Calculated properties

Within r²SCAN+U, orthorhombic TmMn₂O₅ in Pbam is found to have a bulk modulus of 181 GPa.
orthorhombic Sr₃Ni₇N₄ in Immm was studied in r2SCAN meta-GGA, where its bulk modulus equals 105 GPa.
Within r2SCAN meta-GGA, Na2NiSe2 in Cmc21 is found to have a bulk modulus of 39 GPa.
Within r2SCAN meta-GGA, tetragonal BaSrCu₂O₄ in P4/mmm is found to have a bulk modulus of 118 GPa.
Within r²SCAN+U, cubic Li₂Ni₃F₈ in P4₃32 is found to have a bulk modulus of 55 GPa.
rock-salt NaF was studied in r²SCAN+rVV10, where its bulk modulus equals 57 GPa. In experiments on it, the bulk modulus is 46.48 GPa (NaCl structure, ultrasonic).
Within r2SCAN meta-GGA, hexagonal Mn₅Ge₃ in P6₃/mcm is found to have a bulk modulus of 104 GPa.
Within r2SCAN meta-GGA, orthorhombic Li₂BeCl₄ in Pnma is found to have a bulk modulus of 26 GPa.
K3Mn2F7 in I4/mmm was studied in r²SCAN+U, where its bulk modulus equals 55 GPa.
cubic KBa₄B₃N₆ in Im3̄m was studied in r2SCAN meta-GGA, where its bulk modulus equals 67 GPa.
cubic Cu₃Ru₄O₁₂ in Im3̄ was studied in r2SCAN meta-GGA, where its bulk modulus equals 241 GPa.
Ruddlesden-Popper Ba2SnO4 in I4/mmm was studied in r²SCAN+rVV10, where its bulk modulus equals 115 GPa.